DSH gives CdAlAsSe (R3m, no. 160) a calculated maximum gap around the Fermi energy of 2.100 eV and a calculated occupied-unoccupied gap of 2.100 eV.
rMS-RPBEl predicts that the (11-20) surface of SnZrBr6 (R-3) (10.2 Å film) has a calculated E_g (direct) of 2.216 eV.
rVV10 predicts that P substituting for Se (site 4 of 4) in VMo2NbSe8 (P-6m2) (1 in 24) (remark: doubtful) has an electronic density of states near the Fermi level (within about 0.4 eV) of 0.358 states/eV per atom, a spin polarization around the Fermi energy of -12.19 % and a total spin magnetic moment of the cell of 2.794 Bohr magnetons.
r2SCAN+SOC gives the (101) facet of MgAu5Cu4 (P4/mmm, no. 123) (12.4 Å film) an electronic density of states near the Fermi level (within about 0.2 eV) of 0.321 states/eV per atom.
PBEsol+DMFT gives Tl3FeCl5 (Fmmm) a maximum long-time d-shell magnetic moment in the paramagnetic phase of 3.830 Bohr magnetons and a max. d-shell μ_inst of 3.853 Bohr magnetons.
r2SCAN predicts that the neutral fluorine vacancy (VF) in NaMgSO4F (C2/c, no. 15) (32-atom cell, from the pure elements) has a formation enthalpy of 7.2 eV.
PBEsol predicts that zirconium incorporated on the titanium sublattice (ZrTi) (next to 6 Al and 6 Ti) in TiAl (Pmma, no. 51) (1 in 16) has an electronic density of states near the Fermi level (within about 0.4 eV) of 0.973 states/eV per atom.
SevenNet-0 (machine-learned potential) gives Mo substituting for Mn (8-fold site) in MnFe5Ge3 (P-31m) (1 in 4) an energy of substitution of -0.1 eV.
r2SCAN gives Zr3NbAl12 (P4mm, no. 99) an electronic density of states near the Fermi level (within about 0.4 eV) of 0.276 states/eV per atom.
HISS gives Ir2AlGaO8 (Imm2, no. 44) a formation energy referenced to the I41md phases of IrGaO4 and IrAlO4 of 2.014 meV per atom.
PBEsol gives Ru2CuO6 (P42/mnm) an electronic density of states near the Fermi level (within about 0.4 eV) of 0.593 states/eV per atom.
SevenNet-l3i5 (machine-learned potential) predicts that neutral tantalum on the tungsten site (TaW) (site 1 of 2) in TaNb3W2C3 (P3m1, no. 156) (36-atom cell, from the pure elements) has a formation enthalpy of -1.0 eV.